DFT results

In$_{5}$As$_{3}$S$_{3}$ [#8] by DFT-r2SCAN -> formation energy from the elements -0.5 eV/atom
stannite Cu2ZnGeS4 [I-42m] by DFT-r2SCAN -> formation energy from the elements -0.6 eV/atom
Sc$_{7}$In$_{3}$ [#71] by DFT-r2SCAN -> formation energy from the elements -0.4 eV/atom
TmTa$_{2}$Fe$_{9}$ [#166] by DFT-r2SCAN -> formation energy from the elements -0.1 eV/atom